{"formula": "Nb4C3", "sg": "R-3m", "xc": "r2SCAN+rVV10", "E_f [eV/atom]": -0.67}
{"formula": "Sc2WO6", "sg": "Pbcn, No. 60", "xc": "r2SCAN", "total (electronic + ionic) dielectric constant": 32.2}
{"formula": "AgZn4Te4Br", "sg": "R3m, No. 160", "xc": "r2SCAN+rVV10", "density [g/cm^3]": 5.61, "energy above the convex hull of competing phases [meV atom⁻¹]": 33, "cohesive energy [eV/atom]": 2.64}
{"formula": "beta-TiPt", "xc": "r2SCAN", "net magnetization [μB/atom]": 0.00}
{"formula": "Na4Si3B3O12Cl", "sg": "P-43n, No. 218", "xc": "r2SCAN+rVV10", "bulk modulus [GPa]": 99, "elastic shear modulus [GPa]": 47, "modulus of elasticity [GPa]": 121}
{"formula": "Rb2Cu2TiS4", "sg": "P42/mcm", "xc": "r2SCAN+rVV10", "density [g/cm^3]": 3.88, "energy above the convex hull of competing phases [meV atom⁻¹]": -84, "cohesive energy [eV/atom]": 4.26}
{"formula": "Al2GeI8", "sg": "C2/m, No. 12", "xc": "optB86b-vdW", "mean atomic volume [A^3/atom]": 39.8}
{"formula": "NaMgSb", "sg": "Pnma, No. 62", "xc": "HSE06+D3", "calculated bandgap [eV]": 1.68}
{"formula": "SnWO3F2", "sg": "P1, No. 1", "xc": "HSE06", "calculated bandgap [eV]": 3.43}
{"formula": "TlY2O2", "sg": "I4/mmm, No. 139", "xc": "r2SCAN, from the optical spectrum", "intraband plasma frequency [eV]": 4.44}
{"formula": "Zr6TcBi2", "sg": "P-62m", "xc": "r2SCAN", "remark": "the magnetic order is undecided", "net magnetization [μB/atom]": 0.07}
{"formula": "SiAsH", "sg": "P3m1", "xc": "HSE06+D3", "E_f [eV/atom]": 0.01}